Q: What does transition-state theory on optB88-vdW//r2SCAN+rVV10 (no better than guessing on published processes) give for the initial uptake of bis(tert-butylimido)bis(dimethylamido)molybdenum after the inhibitor bis(dimethylamino)dimethylsilane (100 Pa; a layer with a one-molecule gap in each cell wherever it stays) on bare W(110) against amorphous Si3N4 having 4.3 NH2 and 4.3 NH sites per nm² (gas-phase precursor at a pressure of 10 Pa) (remark: r2SCAN+rVV10 missed its lab check on sticking probabilities; first steps on ideal surfaces, not a film's selectivity; one patch of a glass that a learned potential made; the slab has a lower form; this approach missed its lab check on selectivity; uptake on W(110) may be too high)?
A: The base-10 logarithm of the uptake rate on W(110) relative to Si3N4 at 150 °C is 2.8, the base-10 logarithm of the uptake rate on W(110) relative to Si3N4 at 250 °C is 4.0 and the base-10 logarithm of the uptake rate on W(110) relative to Si3N4 at 350 °C is 4.8.